{"formula": "BaSrPt2Al3", "sg": "Cm", "xc": "HSE06", "computed band gap [eV]": 0.0}
{"formula": "MnNi2Mg3", "sg": "P4/mmm", "xc": "r2SCAN", "remark": "not the ground state", "computed band gap [eV]": 0.0}